DFT results

Task: estimate the r²SCAN result for ZrAlC [P4/nmm].
Answer: density 5.093 g/cm³, mean distance to the nearest neighbour 2.059 Å, lattice constant a 3.386 Å, lattice constant c 7.404 Å and mean distance from the Zr site to its 5 nearest neighbours 2.362 Å

Task: estimate the r²SCAN result for MgCu₂SiTe₃Se [Cm].
Answer: density 5.074 g/cm³, mean distance to the nearest neighbour 2.471 Å, lattice constant a 8.513 Å, lattice constant b 8.529 Å, lattice constant c 7.134 Å and β of the conventional cell 125.9 °

Q: What does r2SCAN+D3(BJ) give for HfTeSe [C2/m]?
A: The density is 7.535 g/cm³, the mean distance to the nearest neighbour is 2.736 Å, the lattice constant a is 14.51 Å, the lattice constant b is 3.870 Å, the lattice constant c is 6.682 Å and the β of the conventional cell is 115.2 °.

Task: estimate the GGA-PBEsol result for Nb2MoRu4Cu [P4/mmm].
Answer: density 10.77 g/cm³, mean distance to the nearest neighbour 2.655 Å, lattice constant a 4.303 Å, lattice constant c 6.241 Å and mean distance from the Cu site to its 14 nearest neighbours 2.831 Å

Task: estimate the r²SCAN result for Al3GaPAsSb2 [Amm2].
Answer: density 4.106 g/cm³, mean distance to the nearest neighbour 2.490 Å, lattice constant a 4.150 Å, lattice constant b 8.293 Å, lattice constant c 11.75 Å and mean distance from Ga to its 4 nearest neighbours 2.545 Å

Q: What does rVV10 give for ordered GaGeTe₀.₂₅S₀.₇₅ [Pm]?
A: The density is 4.396 g/cm³, the mean distance to the nearest neighbour is 2.452 Å, the lattice constant a is 6.790 Å, the lattice constant b is 3.941 Å, the lattice constant c is 11.42 Å and the β of the conventional cell is 101.3 °.

Q: What does GGA-PBEsol give for V₃Mo₃Al₂C₄ [P3m1]?
A: The density is 6.516 g/cm³, the mean distance to the nearest neighbour is 2.160 Å, the lattice constant a is 2.961 Å, the lattice constant c is 18.22 Å and the mean distance from the V site to its 3 nearest neighbours is 1.984 Å.

Q: What does r²SCAN give for Zr4NiCu [I422]?
A: The density is 7.235 g/cm³, the mean distance to the nearest neighbour is 2.720 Å, the lattice constant a is 6.571 Å, the lattice constant c is 5.180 Å and the mean distance from the Ni site to its 10 nearest neighbours is 2.746 Å.